Simulation summary

(114)-oriented tetragonal Bi2TbO4Br surface [P4/mmm], BiO2-terminated, with TbBr beneath, from the bulk band edges by hybrid DFT (HSE06) (remark: 4f levels left out) → E_vac − E_CBM 3.8 eV
CaYPd4Al2 [P-6m2], neutral Ca vacancy, Ca-rich by DFT (r2SCAN) → formation energy of the unrelaxed defect 3.31 eV, Δμ_tot 0.0 Bohr magnetons
Cu2GaF6 [Pnnm], (001) surface, ending in Cu over 2 F by DFT (r2SCAN) → magnetization integrated within the sphere around each topmost Cu atom 0.11 Bohr magnetons
CuAl3P2Se2 [P-4m2], Cu vacancy, in the growth that favours it most by r2SCAN with HSE06 band edges → ΔHf (EF = E_VBM + Eg/2) 0.08 eV